| Crystal | Case | Method | Remark | Initial-state component of the boron 1s XPS chemical shift, referenced to the defect-free host [eV] |
|---|---|---|---|---|
| cubic boron nitride | nearest-neighbor C_N–C_N pair, charge 0, atom: B with 2 N at 1.51 Å and 2 C at 1.63 Å, 1.6 Å from the defect | r²SCAN ΔSCF | such values missed their lab check, which had only other elements | -0.60 |